DD-RSH-CAM predicts that In₂GaP₃ (indium gallium phosphide) (space group P3m1, no. 156) (-2.25% equibiaxial strain in (0001)) has a calculated band gap of 1.39 eV.
HSE06 hybrid DFT predicts that Ti₅TaAl₂C₄ (titanium tantalum aluminum carbide) (space group P3m1, no. 156) has a calculated band gap of 0.00 eV.